Calculated properties

formula  system  theory  remark  ε(+2/0) − E_VBM, GaN [eV]
O interstitial near where Al₂SiO₅ meets the (0001) face of GaN  0.0 Å into the amorphous Al2SiO5 from interface 2, the N face, (000-1), of GaN against Al2SiO5, bonded to 1 Al + 3 Ga at charge +2, bonded to 1 Ga + 2 Si at charge -2  TASK  one site in one model; includes a wider rearrangement of the stack; the defect moves or rebonds away from this site; its depth differs with its charge; the same calculation in HSE06 missed its lab check  1.10